orthorhombic GaLiSe2 / r2SCAN meta-GGA / energy to give off solid Se: 1.39 eV per Se atom / mass that the first step gives off as Se: 50.5 %
thallium scandium selenide (TlScSe2) (R-3m) / r²SCAN+rVV10 / energy to give off solid Se: 1.77 eV per Se atom